First-principles data

compound	system	method	remark	result
attack of two HF molecules in water that cleaves the Ga–N bond of Ga(OH)2(H2O)-NHGa(OH)2(H2O) (a molecular model of GaN)	microsolvated by 3 additional H2O, c(preassociated etchant) = 1 mol/L, entering ligand first adds to the metal center	ωB97M-V/SMD//B3LYP-D4	this method missed its lab check; includes the metal's uptake of water; the metal may hold too few waters; forms with a further bridge, which can be much lower, were left out	ΔE_el(INT1, bond intact, new non-aqua ligand on the metal) vs. separated reactants -132.0 kJ mol⁻¹
the aqueous cleavage of the Si-As bond of SiF3-AsH2 (a cluster model of arsenic-doped silicon) by F⁻	3 further explicit waters, etchant at 1 mol/L, associative path	ωB97M-V/SMD//B3LYP-D4	this method missed its lab check	electronic energy change from the separated reactants to the first intermediate (adduct) -90.0 kJ mol⁻¹; E_elec of the Si–O bond-forming transition state TS2 relative to the sum of the isolated reactant energies -72.6 kJ mol⁻¹; E_elec rel. to isolated reactants (2nd intermediate, adduct) -87.8 kJ mol⁻¹; relative electronic energy of the third saddle point, Si-As bond breaking and 2 H transfers, referenced to the infinitely separated reactants -43.7 kJ mol⁻¹; electronic energy change from the isolated reactants to the product complex -163.9 kJ mol⁻¹